Q: What does r2SCAN give for Ta5NbW4 in P4/mmm?
A: The electric field gradient (EFG) Vzz at niobium nuclei is -1.00 ×10²¹ V/m², the electric field gradient asymmetry η at the niobium nucleus is 0.00, the Nb quadrupolar coupling constant CQ (absolute value) is 7.73 MHz and the highest pure quadrupole resonance frequency of niobium is 1.29 MHz.

Task: estimate the r²SCAN+U result for monoclinic Eu2Fe(BO3)2 in C2/m.
Answer: saturation magnetisation μ_0M_s 0.92 T

Q: What does r2SCAN give for tetragonal FeGa5 in I4/mcm?
A: The enthalpy of formation is -0.01 eV per atom.

Task: estimate the r²SCAN+U result for trigonal KLiPuBr6 in P-31c.
Answer: net magnetic moment μ 0.44 μB/atom

Task: estimate the HSE06 result for PdTe2 in P-3m1.
Answer: calculated VBM–CBM gap 0.00 eV
Measurements on PdTe2 (P-3m1) find a band gap of 0 eV (C6, a metal, no gap).

Q: What does r²SCAN+rVV10 give for monoclinic RbBeBr3 in C2/m?
A: The effective electron mass at 19° to the a* axis is 0.34 m_0 and the electron effective mass perpendicular to that direction is 0.35 m_0.

Q: What does r2SCAN give for rhombohedral MgHf3Zr4N8 in R-3m?
A: The N(EF) is 0.27 per eV per atom.

Q: What does r2SCAN give for ZnVAsO6 in P-31c?
A: The elastic modulus c11 is 327 GPa, the elastic modulus c12 is 179 GPa, the elastic modulus c13 is 79.0 GPa, the elastic modulus c33 is 202 GPa, the elastic modulus c44 is 39.4 GPa and the elastic modulus c15 is -4.3 GPa.

Task: estimate the r2SCAN result for HfNb2Pd5Pt4 in I4/mmm.
Answer: absorption cross section per unit volume of a small sphere in water from 400 to 700 nm 7.4 μm²/μm³ and absorption cross section per unit volume of a small sphere in water from 700 to 1350 nm 3.6 μm²/μm³

Task: estimate the r2SCAN result for W2Ru6B in Fm-3m.
Answer: enthalpy of formation -0.11 eV per atom

Q: What does r2SCAN give for Pd3CuTe in P21/m?
A: The plasma energy is 4.06 eV, the rms electron group velocity at EF is 4.78 ×10⁵ m/s, the ρλ is 15.0 ×10⁻¹⁶ Ω m², the minimum plasma frequency is 3.11 eV, the highest plasma frequency ωp in any direction is 5.02 eV and the figure of merit ρλ along the optimal transport axis is 10.2 ×10⁻¹⁶ Ω m².

Q: What does r2SCAN give for UOs2 in Fd-3m?
A: The average QTAIM atomic volume of U is 18.2 Å^3 and the average QTAIM atomic volume of Os is 17.5 Å^3.